Calculated properties

[r2SCAN] NiNbO4 (space group C2/m), (100) surface, 11.4 Å film: electronic DOS in a window of about ±0.2 eV centered on the Fermi energy = 0.180 states/eV per atom, near-E_F spin polarization = 72.40 %, maximum atom-resolved spin moment = 1.367 μB
[PBEsol+DMFT] Nb2WS6 (space group C2/m), sheet, 1 layer: maximum long-time d-shell magnetic moment in the paramagnetic phase = 0.113 μB, largest instantaneous d-shell magnetic moment = 1.662 μB, quasiparticle mass renormalisation = 1.043